According to a mean-field microkinetic model on RPBE//rev-vdW-DF2 (worse than guessing on published processes), thermal ALD of MoSi2 on Mo/Si-terminated tetragonal MoSi2(110) from Mo((CH3)3CN)2(N(CH3)2)2, then Si2H6 (doses: 10 Pa for 2 s then 100 Pa for 10 s, with 5 s purges) (remark: this model missed its lab check; growth from the precursor alone may be false; the model has no sink for the precursor's carbon, so any that stays limits growth; saturation is unsure, as dense layers rebuild the surface; no growth of MoSi2; that may be false, as this functional puts deposition too far uphill) has a net Mo growth per cycle at 100 °C of 0.00 atoms/nm², a net Si growth per cycle at 100 °C of 0.00 atoms/nm², a net Mo growth per cycle at 200 °C of 0.00 atoms/nm², a net Si growth per cycle at 200 °C of 0.00 atoms/nm², a net Mo growth per cycle at 300 °C of 0.00 atoms/nm² and a net Si growth per cycle at 300 °C of 0.00 atoms/nm².
According to a mean-field microkinetic model on RPBE//rev-vdW-DF2 (worse than guessing on published processes), Mo-on-Mo(111) thermal ALD (precursor: Mo(N(CH₃)₂)4, reactant: H₂) (doses: 10 Pa for 2 s then 100 Pa for 10 s, with 5 s purges) (remark: this model missed its lab check; the model has no sink for the precursor's carbon, so any that stays limits growth; saturation is unsure, as dense layers rebuild the surface; no growth of Mo, with solid Mo2C favoured; that may be false, as this functional puts deposition too far uphill) has a net Mo growth per cycle at 100 °C of 0.00 atoms/nm², a net Mo growth per cycle at 200 °C of 0.00 atoms/nm², a net Mo growth per cycle at 300 °C of 0.00 atoms/nm² and a net Mo growth per cycle at 400 °C of 0.00 atoms/nm².